Simulation summary

When an In atom (bonded to 5 O; to 6 O without the defect; 2.35 Å from the defect) at an O vacancy (charge +2; the missing O was bonded to 2 In and 2 Zn; nearest metals Zn at 2.2 Å, In at 2.3 Å, In at 2.5 Å, Zn at 2.5 Å and In at 3.4 Å) in amorphous InGaZnO_x (In/Ga/Zn molar ratio 10/1/1) is calculated with HSE06 on r²SCAN geometries (remark: such values missed their lab check, which had only other elements; a learned potential made the glass), the ¹¹⁵In quadrupole coupling C_Q (eQV_zz/h) is 262 MHz.
We ran HSE06 on r²SCAN geometries on an In atom (bonded to 6 O; 2.37 Å from the defect) at interstitial H (charge -1; as a hydroxyl; nearest metals In at 2.4 Å, In at 2.5 Å, In at 2.5 Å, In at 2.6 Å and Ga at 3.0 Å) in amorphous In-Ga mixed oxide with a molar In-to-Ga ratio of 2:1 (remark: such values missed their lab check, which had only other elements; a learned potential made the glass; metals trap two of the electrons, and in HSE06 such forms are almost never as stable as charge +1; includes a lasting rearrangement of the glass) and found that its ¹¹⁵In quadrupole coupling C_Q (eQV_zz/h) is -203 MHz.
When an In atom (bonded to 6 O at 2.08 to 2.49 Å) in amorphous InGaZnO_x (In/Ga/Zn molar ratio 1/2/1) (no defects, quench #7) is calculated with LAK on r²SCAN geometries (remark: such values missed their lab check, which had only other elements; a learned potential made the glass; the sign means little, as η is near 1), the ¹¹⁵In quadrupole coupling C_Q (eQV_zz/h) is 309 MHz.
When an In atom (neighbours O at 2.18, 2.21, 2.23, 2.29 and 2.43 Å; H at 1.72 Å; nearest metal Ga at 3.04 Å; 1.72 Å from the defect) at interstitial H (charge -1; as H on metal; nearest metals In at 1.7 Å, In at 3.0 Å, Ga at 3.1 Å, Ga at 3.3 Å and Ga at 3.6 Å) in amorphous InGaZnO_x (In/Ga/Zn molar ratio 2/3/1) is calculated with LAK on r²SCAN geometries (remark: such values missed their lab check, which had only other elements; a learned potential made the glass; usually not the lowest form at this charge), the ¹¹⁵In quadrupole coupling C_Q (eQV_zz/h) is -403 MHz and the η_Q is 0.17.
We ran HSE06 on r²SCAN geometries on an In atom (bonded to 6 O; 2.82 Å from the defect) at interstitial H (charge -1; as a hydroxyl; nearest metals Ga at 2.4 Å, Ga at 2.7 Å, In at 2.8 Å, In at 3.0 Å and Ga at 3.1 Å) in amorphous InGaZnO_x (In/Ga/Zn molar ratio 1/4/1) (remark: such values missed their lab check, which had only other elements; a learned potential made the glass; metals trap two of the electrons, and in HSE06 such forms are almost never as stable as charge +1) and found that its ¹¹⁵In quadrupole coupling C_Q (eQV_zz/h) is 319 MHz.
We ran r²SCAN with semicore states on an In atom (bonded to 6 O at 2.07 to 2.25 Å) in amorphous InGaZnO_x (In/Ga/Zn molar ratio 3/1/1) (no defects, quench #5) (remark: such values missed their lab check, which had only other elements; a learned potential made the glass) and found that its ¹¹⁵In quadrupole coupling C_Q (eQV_zz/h) is -197 MHz.
When an In atom (bonded to 6 O at 2.10 to 2.56 Å) in amorphous In-Ga oxide (In:Ga = 3:1) (defect-free, quenched sample 5) is calculated with LAK on r²SCAN geometries (remark: such values missed their lab check, which had only other elements; a learned potential made the glass), the ¹¹⁵In quadrupole coupling C_Q (eQV_zz/h) is 312 MHz.
We ran HSE06 on r²SCAN geometries on an In atom (bonded to 6 O; to 5 O without the defect; 3.88 Å from the defect) at an O vacancy holding one H (charge +1; as H on metal; the missing O was bonded to 3 In and 1 Zn; nearest metals In at 1.8 Å, In at 2.0 Å, Zn at 2.2 Å, In at 2.4 Å and In at 3.4 Å) in amorphous In-Zn mixed oxide with a molar In-to-Zn ratio of 5:1 (remark: such values missed their lab check, which had only other elements; a learned potential made the glass; includes a lasting rearrangement of the glass) and found that its ¹¹⁵In quadrupole coupling C_Q (eQV_zz/h) is -268 MHz.